Computed values

According to ωB97M-V/SMD//B3LYP-D4 with no outer waters, aqueous [Pb(C2H2N3)(H2O)3]⁺ (distorted seesaw, singlet, ligand bound by 1 ring N; ligand, in any protonation state: 1,2,4-triazole) has a WBI between Pb and the donor N atom in the ligand ring of 0.45, a smallest WBI between Pb and a coordinated water molecule of 0.21 and a max. WBI(Pb–OH2) of 0.29.